First-principles data

Fe4Pd5 (space group I4/mmm) by r2SCAN => ΔHf -0.09 eV per atom